{"compound": "Y3CuZn2", "space_group": "P4/mmm, tetragonal", "system": "(101)-oriented surface, t_film = 9.9 Å", "method": "r²SCAN+D3(BJ)-ATM", "density of states within about 0.2 eV of the Fermi level [states/eV per atom]": 0.870}
{"compound": "MnPtCuAl", "space_group": "F-43m, cubic", "system": "(110)-oriented surface, t_film = 10.6 Å", "method": "vdW-DF-cx", "density of states within about 0.2 eV of the Fermi level [states/eV per atom]": 0.450, "spin polarisation near the Fermi level [%]": -11.39, "largest spin moment on one atom [μB]": 3.929}
{"compound": "TiCo3", "space_group": "I4/mmm", "method": "DFT (r2SCAN)", "remark": "doubtful", "density of states within about 0.2 eV of the Fermi level [states/eV per atom]": 0.798, "mean Fermi velocity [10⁵ m/s]": 3.225, "spin polarisation near the Fermi level [%]": -62.93, "largest spin moment on one atom [μB]": 1.532}
{"compound": "SrNi4P2", "space_group": "P4_2/mnm, tetragonal", "system": "(001)-oriented surface, t_film = 7.0 Å", "method": "DFT-PBEsol", "density of states within about 0.2 eV of the Fermi level [states/eV per atom]": 0.998}
{"compound": "Zr3Pt2AuAl3", "space_group": "P-62m, hexagonal", "system": "(10-10)-oriented surface, t_film = 17.7 Å", "method": "r²SCAN+SOC", "density of states within about 0.2 eV of the Fermi level [states/eV per atom]": 0.518}
{"compound": "Ag2H2F5", "space_group": "Immm, orthorhombic", "system": "(010)-oriented surface, t_film = 9.6 Å", "method": "DFT-PBEsol", "density of states within about 0.2 eV of the Fermi level [states/eV per atom]": 0.586}
{"compound": "LuFeNO", "space_group": "P4/mmm", "system": "(110) surface, 4.6 Å film", "method": "PBEsol+SOC", "density of states within about 0.2 eV of the Fermi level [states/eV per atom]": 0.492, "largest spin moment on one atom [μB]": 3.360, "largest orbital moment on one atom, in size [μB]": 0.082}
{"compound": "NbSiSe", "space_group": "P4/nmm, tetragonal", "system": "2D form, 2L", "method": "DFT (r2SCAN)", "density of states within about 0.2 eV of the Fermi level [states/eV per atom]": 0.379}
{"compound": "Y2Pd2In", "space_group": "P4/mbm, tetragonal", "system": "(100)-oriented surface, t_film = 11.5 Å", "method": "hybrid DFT (HSE06)", "density of states within about 0.2 eV of the Fermi level [states/eV per atom]": 0.463}
{"compound": "Mo2Sb3", "space_group": "C2/m, monoclinic", "system": "(100)-oriented surface, t_film = 5.9 Å", "method": "DFT (r2SCAN)", "density of states within about 0.2 eV of the Fermi level [states/eV per atom]": 0.387}
{"compound": "YScPd", "space_group": "Pnma, orthorhombic", "system": "(001)-oriented surface, t_film = 16.6 Å", "method": "WC", "density of states within about 0.2 eV of the Fermi level [states/eV per atom]": 1.229}
{"compound": "Rh8Sn", "space_group": "I4/mmm, tetragonal", "system": "(110)-oriented surface, t_film = 11.5 Å", "method": "optB86b-vdW", "density of states within about 0.2 eV of the Fermi level [states/eV per atom]": 1.577}